According to r²SCAN, LaRh₂Bi [R-3m, No. 166] has an electric field gradient (EFG) V_zz at lanthanum nuclei of -11.3 ×10²¹ V/m², an EFG asymmetry parameter η at the La site of 0.00, an abs(C_Q) for La of 56.4 MHz, a highest zero-field quadrupole resonance frequency of the La nuclei of 12.1 MHz, an electric field gradient (EFG) V_zz at rhodium nuclei of 8.23 ×10²¹ V/m² and an EFG asymmetry parameter η at the Rh site of 0.00.